Simulation summary

compound  case  method  remark  formation energy (charge +1) [eV]
interstitial H near the interface of SiO2 on the polar faces of 4H-SiC  4.1 Å into the amorphous SiO2 from interface 2, the C face, (000-1), of 4H-SiC against SiO2, bonded to 1 O at charge +1, bonded to 1 Si at charge -1, Fermi level at the VBM of 4H-SiC, against H2 molecules  HISS  one site in one model; its depth differs with its charge; not checked against measurements  -1.78